DFT (LDA) run on IrAu2Zn6 (C2/m) finished: DOS near E_F (about ±0.4 eV) = 0.258 states/eV per atom
DFT-PBEsol run on Hf2Pt9Ga (P4/mmm), neutral Ga_Pt defect (site 2 of 4), 24-atom simulation cell finished: DOS near E_F (about ±0.4 eV) = 0.291 states/eV per atom
DFT-PBEsol run on AgCu (R-3m), Ni_Cu defect (site 2 of 3), 6.67% Ni doping finished: DOS near E_F (about ±0.4 eV) = 0.323 states/eV per atom
HISS run on MgZr3Rh4 (R-3m) finished: DOS near E_F (about ±0.4 eV) = 0.567 states/eV per atom
HSE12 run on L12 MnPt3, Sn_Pt defect, site fraction 1/24 finished: DOS near E_F (about ±0.4 eV) = 0.359 states/eV per atom, spin polarisation in the vicinity of the Fermi level = 2.75 %, total spin magnetic moment of the cell = 41.87 μ_B, largest on-site spin moment = 4.402 μ_B
PBEsol+D3(BJ) run on AgAuInBSe4 (I-4) finished: DOS near E_F (about ±0.4 eV) = 0.147 states/eV per atom
TM run on YbCo2 (Fd-3m), neutral Co-on-Yb antisite, 24-atom cell (remark: 4f moments left out) finished: DOS near E_F (about ±0.4 eV) = 1.076 states/eV per atom, spin polarisation in the vicinity of the Fermi level = -67.82 %, total spin magnetic moment of the cell = 23.64 μ_B, largest on-site spin moment = 1.832 μ_B
DFT-r2SCAN run on LaCu10In (Pmmm), Pd_Cu defect (site 3 of 5), site fraction 1/20 finished: DOS near E_F (about ±0.4 eV) = 0.389 states/eV per atom
DFT-PBEsol run on VW2B2 (P4/mbm), neutral Va_W defect, 30-atom simulation cell finished: DOS near E_F (about ±0.4 eV) = 0.423 states/eV per atom
LAK run on V4MoAl (P4/mmm), Tl_Al defect, site fraction 1/4 finished: DOS near E_F (about ±0.4 eV) = 0.884 states/eV per atom
HISS+SOC run on Ta9Ni2S6 (P-62m), Se_S defect (4-fold site), 16.7% Se doping finished: DOS near E_F (about ±0.4 eV) = 0.303 states/eV per atom
HISS run on Co5Al6 (C2/m), Ga_Al defect (12-fold site), site fraction 1/18 finished: DOS near E_F (about ±0.4 eV) = 0.229 states/eV per atom